Simulation summary

DFT-PBEsol gives FeLuO6Sr2 [No. 225] (remark: without LO-TO splitting) an ω_max(Γ) of 776 cm-1.

MACE-MPA-0 (machine-learned potential) predicts that BaOPdS2 [No. 63] (remark: without LO-TO splitting) has an ω_max(Γ) of 407 cm-1.